Computed values

formula & case & method & remark & result \\
\hline
dried a-SiO2 with strained, exposed Si atoms and 1.4 free OH groups per nm² & O atom (bonded to C, and to Si of the surface) of intact adsorbed MeCHO, adsorption density 0.69 nm⁻² & r2SCAN ΔSCF on r2SCAN+rVV10 geometries & its lab check passed, but had no case like this; one small patch, and a learned potential made the glass; the surface is metastable, as it has a lower form; at best metastable, as a reacted form is lower; less sure, as electrons probably drifted into a level that the hole pulls down & core-level O 1s binding energy (from the vacuum level of the adsorbate-free surface, calibrated to one measured line) 540.64 eV; core-level O 1s binding-energy shift (relative to the substrate's own line) 2.47 eV; final-state (screening) part of the O 1s shift (relative to the substrate's own line) -0.18 eV \\
hydroxylated α-Al2O3 (0001) facet with bridge-bonded OH at a surface concentration of 15.3/nm² & O atom (in F4HMoO; bonded to H and Mo; accepting 2 H bonds from O) of the adsorbed product of the step O-MoF5* + H2O → O-MoF4(OH)* + HF (earlier: MoF6 binds at O-H and loses F as HF), adsorption density 0.73 nm⁻² & PBEsol ΔSCF on r2SCAN+rVV10 geometries & its lab check passed, but had no case like this; the product may have lower forms; less sure, as electrons probably drifted into a level that the hole pulls down & core-level O 1s binding energy (from the vacuum level of the adsorbate-free surface, calibrated to one measured line) 536.87 eV; core-level O 1s binding-energy shift (relative to the substrate's own line) 2.53 eV \\
clean monoclinic HfO2(001) slab & surface O atom (bonded to H and 2 Hf; donating an H bond to O; level with the adsorbate-free surface's top heavy atom) beside reacted acetylacetone (enol) (split into C5H7O2 (on Hf) and H (on O)), adsorption density 0.95 nm⁻² & HSE06 ΔSCF on r2SCAN+rVV10 geometries & its lab check passed, but had no case like this; the surface is metastable, as it has a lower form; other products may be lower & core-level O 1s binding energy (from the vacuum level of the adsorbate-free surface, calibrated to one measured line) 537.39 eV; core-level O 1s binding-energy shift (relative to the substrate's own line) 1.35 eV \\
(2×2)-O/Ru(0001) (0.25 ML, hcp hollow) & O atom (bonded to 3 Ru of the surface; one of 2 alike) of reacted RuO4 (split into O2Ru (on Ru) and 2 × O (on Ru)), adsorption density 0.99 nm⁻² & RPBE ΔSCF on r2SCAN+rVV10 geometries & its lab check passed, but had no case like this; other products may be lower & core-level O 1s binding energy (from the Fermi level, calibrated to one measured line) 530.10 eV \\
bare anatase TiO2(101) & - & HSE06 ΔSCF on r2SCAN+rVV10 geometries & - & core-level O 1s binding energy (interior line, about 6 Å deep, from the vacuum level, calibrated to one measured line) 535.64 eV \\
amorphous InGaZnO4 with 6.9 OH per nm² & surface O atom (bonded to Ga, and to Mo of the adsorbate; 0.3 Å above the adsorbate-free surface's top heavy atom) beside the adsorbed product of the step O-MoO2Cl* + H2O → O-MoO2(OH)* + HCl (earlier: MoO2Cl2 binds at O-H and loses Cl as HCl), coverage 0.86 per nm² & r2SCAN ΔSCF on r2SCAN+rVV10 geometries & its lab check passed, but had no case like this; one small patch, and a learned potential made the glass; the surface is metastable, as it has a lower form; the product may have lower forms & core-level O 1s binding energy (from the vacuum level of the adsorbate-free surface, calibrated to one measured line) 536.50 eV; core-level O 1s binding-energy shift (relative to the substrate's own line) 1.95 eV; initial-state part of the O 1s shift (relative to the substrate's own line) 1.51 eV; final-state (screening) part of the O 1s shift (relative to the substrate's own line) 0.44 eV \\
p(2×2)-O/Ir(111) (0.25 ML, fcc hollow) & surface O atom (bonded to Ir, and to C and Si of the adsorbate; 1.1 Å above the adsorbate-free surface's top heavy atom) beside reacted SiMe3(NMe2) (split into C4H12NSi (on Ir and O) and CH3 (on O)), adsorption density 0.98 nm⁻² & PBEsol ΔSCF on r2SCAN+rVV10 geometries & its lab check passed, but had no case like this; other products may be lower & core-level O 1s binding energy (from the Fermi level, calibrated to one measured line) 532.48 eV \\
hydroxylated monoclinic ZrO2(-111), with 4.5 bridging OH per nm² & surface O atom (bonded to 3 Zr, and to Mo of the adsorbate; 0.8 Å below the adsorbate-free surface's top heavy atom) beside intact adsorbed MoO2Cl2, coverage 0.75 per nm² & HSE06 ΔSCF on r2SCAN+rVV10 geometries & its lab check passed, but had no case like this; a bond of the surface opens & core-level O 1s binding energy (from the vacuum level of the adsorbate-free surface, calibrated to one measured line) 535.29 eV; core-level O 1s binding-energy shift (relative to the substrate's own line) 0.65 eV \\